DFT results

Task: estimate the DFT (r2SCAN) result for barium titanium oxide (Ba3Ti2O7) [I4/mmm, tetragonal].
Answer: mean net atomic charge of Ba from Bader analysis 1.55 e, mean net atomic charge of Ti from Bader analysis 2.31 e and mean net atomic charge of O from Bader analysis -1.33 e

Q: What does DFT (r2SCAN) give for intermetallic ScMgCu2 [P4/mmm, tetragonal]?
A: The intensity reflection coefficient at 450 nm is 43 %, the intensity reflection coefficient at 550 nm is 60 %, the intensity reflection coefficient at 633 nm is 60 % and the intensity reflection coefficient at 650 nm is 59 %.

Q: What does DFT (r2SCAN) give for potassium lithium zinc hydride (KLiZnH4) [P6_3, hexagonal]?
A: The K 3p orbital occupancy per atom is 6.0, the VBM-referenced center of mass of the occupied K 3p partial DOS is -12.36 eV, the Zn 3d orbital occupancy per atom is 10, the VBM-referenced center of mass of the occupied Zn 3d partial DOS is -4.89 eV, the H 1s orbital occupancy per atom is 1.6 and the VBM-referenced center of mass of the occupied H 1s partial DOS is -1.50 eV.

Task: estimate the r2SCAN+U result for calcium yttrium molybdenum oxide (Ca2YMoO6) [P2_1/c, monoclinic].
Answer: average Bader volume per Ca atom 11.9 Å^3, average Bader volume per Y atom 12.1 Å^3, average Bader volume per Mo atom 9.3 Å^3 and average Bader volume per O atom 14.0 Å^3

Task: estimate the DFT (r2SCAN) result for Sm-type elemental gadolinium.
Answer: bare conduction-electron plasma energy Ep 2.43 eV, lowest bare plasma energy over all polarisations 1.48 eV, lowest-energy plasmon 11.75 eV, −ε1/ε2 at 633 nm 0.00, solar absorptance αs (opaque) 46 % and daylight transmission at 10 nm thickness 29 %

Task: estimate the DFT (r2SCAN) result for intermetallic LuCuAl [P-62m, hexagonal].
Answer: volume-normalized absorption cross section of a small nanosphere in water (400–700 nm) 16 μm²/μm³ and volume-normalized absorption cross section of a small nanosphere in water (700–1350 nm) 5.8 μm²/μm³

Task: estimate the r2SCAN+rVV10 result for ordered YTe0.75Se0.25 [R-3m, rhombohedral].
Answer: minimum yttrium–selenium bond distance d_min 2.86 Å and minimum yttrium–tellurium bond distance d_min 3.01 Å

Q: What does DFT (r2SCAN) give for niobium ruthenium silicide (Nb2Ru5Si) [Pbam, orthorhombic]?
A: The calculated bandgap is 0.00 eV.